Computed values

crystal & space group & system & theory & remark & result \\
\hline
Hf2Mn3Fe & R-3m & -1% uniaxial strain along [0001] & vdW-DF-cx & - & density of states within about 0.2 eV of the Fermi level 0.978 states/eV per atom; spin polarisation near the Fermi level 8.59 %; largest spin moment on one atom 1.389 μB \\
Ag$_2$CuIn & No. 216 & - & HSE06 & - & density of states within about 0.2 eV of the Fermi level 0.224 states/eV per atom; mean Fermi velocity 15.65 10⁵ m/s \\
RuB & No. 109 & - & HSE06 & - & density of states within about 0.2 eV of the Fermi level 0.454 states/eV per atom; mean Fermi velocity 3.892 10⁵ m/s \\
Nb$_2$PtNi & No. 123 & - & LDA & - & density of states within about 0.2 eV of the Fermi level 0.725 states/eV per atom \\
MgY$_3$N & No. 221 & -1.5% biaxial strain parallel to (001) & SCAN & doubtful: the average over energy may be far from the value at the Fermi level itself, and can even change the other way & density of states within about 0.2 eV of the Fermi level 0.964 states/eV per atom \\
TiWSSe$_3$ & No. 156 & - & TM & - & density of states within about 0.2 eV of the Fermi level 0.301 states/eV per atom \\
ZrMo$_2$N & No. 129 & with the lattice vectors of ZrNb$_2$N & PBEsol & - & density of states within about 0.2 eV of the Fermi level 0.632 states/eV per atom \\
PtPdGeSi & Pmn21 & - & PBEsol & - & density of states within about 0.2 eV of the Fermi level 0.256 states/eV per atom; shear modulus (Hill average) 63.36 GPa; Young's modulus (Hill average) 168.7 GPa; Poisson's ratio (Hill average) 0.331; longitudinal speed of sound in a polycrystal 4.806 km/s; transverse speed of sound in a polycrystal 2.416 km/s \\
In$_2$GaP$_2$Sb & No. 156 & - & r2SCAN & - & density of states within about 0.2 eV of the Fermi level 0.071 states/eV per atom; shear modulus (Hill average) 29.13 GPa; Young's modulus (Hill average) 75.08 GPa; elastic constant C11 96.75 GPa; elastic constant C12 41.35 GPa; elastic constant C13 33.53 GPa \\
HfTiAsP & P63mc & - & r2SCAN & - & density of states within about 0.2 eV of the Fermi level 0.298 states/eV per atom \\
LaPtGe$_3$ & No. 107 & -1.5% uniaxial strain parallel to [001] & PBEsol & - & density of states within about 0.2 eV of the Fermi level 0.284 states/eV per atom; energy relative to the unstrained cell 1.632 meV/atom; uniaxial stress, positive in tension -1.789 GPa \\
LaAu$_4$ZnIn & No. 119 & - & GAM & - & density of states within about 0.2 eV of the Fermi level 0.473 states/eV per atom \\
Pd$_2$AuIn$_4$ & No. 12 & sheared by +1.5% between the [010] and [001] axes & PBEsol & - & density of states within about 0.2 eV of the Fermi level 0.402 states/eV per atom; energy relative to the unstrained cell 0.748 meV/atom; shear stress 0.541 GPa \\
NbMoPd & No. 129 & - & LAK & - & density of states within about 0.2 eV of the Fermi level 0.595 states/eV per atom \\
SrCaLi & P4/nmm & - & AM05 & doubtful & density of states within about 0.2 eV of the Fermi level 1.054 states/eV per atom \\
ZrV$_2$C$_2$ & No. 166 & - & HSE06 & - & density of states within about 0.2 eV of the Fermi level 0.247 states/eV per atom; shear modulus (Hill average) 120.7 GPa; Young's modulus (Hill average) 308.8 GPa; elastic constant C11 456.0 GPa; elastic constant C12 108.3 GPa; elastic constant C13 129.7 GPa \\
TiTaW$_4$ & No. 65 & - & optB86b-vdW & - & density of states within about 0.2 eV of the Fermi level 0.675 states/eV per atom \\
CrSn$_2$ & No. 180 & - & LDA & not the ground state & density of states within about 0.2 eV of the Fermi level 0.804 states/eV per atom; spin polarisation near the Fermi level -3.88 %; largest spin moment on one atom 3.496 μB \\
Ta$_3$Ru & No. 71 & - & LDA & - & density of states within about 0.2 eV of the Fermi level 0.543 states/eV per atom; mean Fermi velocity 5.267 10⁵ m/s \\
Sc$_4$As$_3$S & No. 65 & +2% biaxial strain parallel to (001) & PBEsol & - & density of states within about 0.2 eV of the Fermi level 0.243 states/eV per atom; energy relative to the unstrained cell 9.019 meV/atom; mean in-plane stress, positive in tension 3.640 GPa \\
AuSn & No. 63 & - & LAK & - & density of states within about 0.2 eV of the Fermi level 0.429 states/eV per atom; mean Fermi velocity 11.15 10⁵ m/s \\
Co$_2$AlGa$_2$ & No. 164 & - & PBEsol & - & density of states within about 0.2 eV of the Fermi level 0.800 states/eV per atom; shear modulus (Hill average) 76.84 GPa; Young's modulus (Hill average) 197.6 GPa; elastic constant C11 256.0 GPa; elastic constant C12 108.1 GPa; elastic constant C13 78.65 GPa \\
SrAg$_5$ & No. 191 & - & SCAN+rVV10 & - & density of states within about 0.2 eV of the Fermi level 0.391 states/eV per atom \\
Pt$_2$Al & No. 225 & - & PBEsol & - & density of states within about 0.2 eV of the Fermi level 0.321 states/eV per atom; mean Fermi velocity 9.656 10⁵ m/s; Drude plasma energy (mean over directions) 7.625 eV; resistivity times mean free path, ρλ (mean over directions) 9.404 10⁻¹⁶ Ω m² \\